Simulation summary

Crystal  Symmetry  Case  Method  Remark  Vertical emission energy if radiative (electron capture at charge +2) [eV]
monoclinic HfO2  P21/c  Ag on Hf's site, net spin 1 μB at charge +2 and 0 μB at charge +1, in a metastable form at charge +1  HSE06 hybrid DFT  such energies were too low in their lab check  4.33